First-principles data

| compound | system | theory | remark | result |
|---|---|---|---|---|
| gas-phase reaction AlH2(Me-amd) → AlH(CH3NC(CH2)NCH3) + H2 | Me-amd: N,N'-dimethylacetamidinate | ωB97M-V//PBE0-D3(BJ) | this method missed its lab check | reaction enthalpy at 298 K 156.6 kJ mol⁻¹ |
| gas-phase reaction [AlMe2Cl]2 → 2 AlMe2Cl | - | r2SCAN-D4//PBE0-D3(BJ) | - | heat of dissociation at 298 K 130.6 kJ mol⁻¹ |
| RuO4 adsorbed on hydroxylated monoclinic HfO2(-111), with 2.3 terminal OH, 2.3 bridging OH and 2.3 H2O per nm² | coverage 0.76 per nm², intact | r2SCAN+rVV10 | a bond of the surface opens | adsorption-induced deformation energy of the surface 1.05 eV; deformation energy of the adsorbate 1.89 eV; interaction energy between the distorted adsorbate and distorted surface -3.95 eV; E_ads,nl (nonlocal dispersion part of the adsorption energy) -0.47 eV; ΔZPE_ads 0.04 eV; highest harmonic vibrational frequency of the adsorbate 949 cm^-1 |
| amorphous In-Ga oxide (In:Ga = 1:2) | O atom (bonded to 3 Ga at 1.85 to 1.98 Å), defect-free, quenched sample 2 | LAK on r2SCAN geometries | such values missed their lab check; a learned potential made the glass | ¹⁷O quadrupolar coupling constant C_Q 6.13 MHz |
| decomposition of chemisorbed or physisorbed AlH(CH₃)F to surface-bound AlH(CH₃) and F on Al/Rh-terminated RhAl(110) | - | harmonic transition-state theory on optB88-vdW//rev-vdW-DF2 | the same calculation in rev-vdW-DF2 missed its lab check on barriers; a bond is so stretched that an adsorbate may be little more than its pieces; the saddle has no imaginary mode on a rigid slab | log10 of the site-normalized backward rate constant in s⁻¹ at unit coverages, 300 °C 10.1 |
| oxidative insertion of Ru(dmbd)(CO)₂ into H₂O affording RuH(dmbd)(OH)(CO)₂ in the gas phase | dmbd: 2,3-dimethylbutadiene | ωB97X-D3(BJ) | - | Hirshfeld charge of Ru in the first reactant 0.30 e; length of the reacting O–H bond in the second reactant 0.96 Å; Mayer bond index for the O-H bond that reacts in the second reactant 1.00; oxygen partial charge in reactant 2 (Hirshfeld scheme) -0.33 e |
| polar orthorhombic (Pca21) Hf0.5Zr0.5O2 with Ti on 6.25% of the cation sites | (111) film at +1% biaxial strain, one quasi-random Hf15Zr15Ti2O64 cell, uniform polarization reversal through the tetragonal structure | r2SCAN+rVV10 | not checked against measurements | energy barrier for polarization reversal 55.8 meV per formula unit; relative energy of the reversed state (initial state = 0, dopants not redistributed) 3.8 meV per formula unit; spontaneous polarization Ps (half the switched charge along c) 50.1 μC/cm2; spontaneous polarization Ps perpendicular to the film plane 28.9 μC/cm2 |
| theta-aluminium oxide | V_O-V_Al complex, charge +1, spin 1, on the Al site with 4 O at a mean 1.77 Å and the O site with 3 Al at a mean 1.83 Å, about C1 symmetry, nucleus: O with 4 Al at 1.80 to 2.03 Å, 2.63 Å from the atom with the most spin | HSE | - | site-projected net spin of p character (PAW sphere) 0.025 electrons |
| thermal ALD of Al3Ti on Al-terminated Al3Ti(110) from TiCl4, then AlH(CH3)2 | doses: 10 Pa for 2 s then 100 Pa for 10 s, with 5 s purges | a mean-field microkinetic model on optB88-vdW//rev-vdW-DF2 (worse than guessing on published processes) | this model missed its lab check; saturation is unsure, as dense layers rebuild the surface; the cycles deposit an excess of the co-reactant's metal, off the film's composition, with solid Al4C3 favoured; the co-reactant alone keeps depositing its own metal | net areal density of Al atoms added per cycle at 100 °C 120 atoms/nm²; net areal density of Ti atoms added per cycle at 100 °C 1.7 atoms/nm² |
| elementary step SiHI₂* + * → SiI₂* + H* on NiSi₂(111) with Si termination | - | RPBE//rev-vdW-DF2 | a reactant or product has no intact minimum | activation energy from the adsorbed reactant 0.66 eV |
| rupture of the Si–Si bond in SiH₂(SiH₃)-SiH₃ (a cluster representing silicon) by hydrolysis in aqueous medium with HF as promoter | direct mechanism with no adduct intermediate, 3 additional explicit waters, etchant concentration 1 mol/L | ωB97M-V/SMD//B3LYP-D4 | this method missed its lab check | ΔE_elec of the reactant complex vs. separated reactants -20.8 kJ mol⁻¹; electronic energy of the transition state relative to the separated reactants (Si-O forms, Si-Si breaks and 4 H transfers) 96.2 kJ/mol; electronic energy change from the isolated reactants to the product complex -80.8 kJ mol⁻¹ |
| amorphous ternary oxide containing gallium and zinc in a mole ratio of 2 to 1 | Ga atom (bonded to 4 O; to 5 O without the defect; 3.13 Å from the defect) at an O vacancy (charge +2; the missing O was bonded to 2 Ga and 1 Zn; nearest metals Zn at 2.6 Å, Ga at 2.9 Å, Ga at 3.0 Å, Ga at 3.1 Å and Ga at 3.2 Å) | LAK on r2SCAN geometries | such values missed their lab check; a learned potential made the glass | gallium-71 quadrupolar coupling C_Q -21.5 MHz |